Simulation summary

Calculations on gaseous SnCl4(py) (name: tetrachloro(pyridine)tin) with ωB97X-D3(BJ) yield a widest Cl–Sn–N angle of 177 deg. Calculations on gaseous SnCl4(NHMe2)⁻ (doublet, anion of: tetrachloro(dimethylamine)tin) with ωB97X-D3(BJ) yield a widest Cl–Sn–N angle of 177 deg.